DFT results

## amorphous In-Ga-Zn oxide (In:Ga:Zn = 2:1:2), Ga atom (bonded to 4 O; 3.55 Å from the defect) at an O vacancy (charge +2; the missing O was bonded to 2 In and 1 Zn; nearest metals In at 2.2 Å, In at 2.3 Å, Zn at 2.5 Å, Zn at 2.9 Å and Ga at 3.5 Å)
LAK on r2SCAN geometries results
remark: such values missed their lab check; a learned potential made the glass
⁷¹Ga quadrupole coupling constant (C_Q): -19.0 MHz

## amorphous gallium-zinc oxide (2:1 Ga:Zn), Ga atom (bonded to 4 O at 1.79 to 1.87 Å) (the lower in coupling of 2 such), sample 4, generated by quenching, no defect introduced
r2SCAN with semicore states results
remark: such values missed their lab check; a learned potential made the glass
⁷¹Ga quadrupole coupling constant (C_Q): 12.4 MHz

## amorphous indium-gallium oxide (1:2 In:Ga), Ga atom (bonded to 4 O; to 5 O without the defect; 2.81 Å from the defect) at interstitial H (charge -1; as a hydroxyl; nearest metals Ga at 2.4 Å, In at 2.7 Å, Ga at 2.8 Å, Ga at 3.1 Å and Ga at 3.2 Å)
LAK on r2SCAN geometries results
remark: such values missed their lab check; a learned potential made the glass; metals trap two of the electrons, and in HSE06 such forms are almost never as stable as charge +1; includes a lasting rearrangement of the glass
⁷¹Ga quadrupole coupling constant (C_Q): 13.7 MHz

## amorphous Ga₂O₃, Ga atom (bonded to 4 O; 3.59 Å from the defect) at interstitial H (charge -1; as H on metal; nearest metals Ga at 1.7 Å, Ga at 1.8 Å, Ga at 2.6 Å, Ga at 2.9 Å and Ga at 3.2 Å)
r²SCAN results
remark: such values missed their lab check; a learned potential made the glass; usually not the lowest form at this charge
⁷¹Ga quadrupole coupling constant (C_Q): -19.8 MHz
quadrupole asymmetry parameter η: 0.82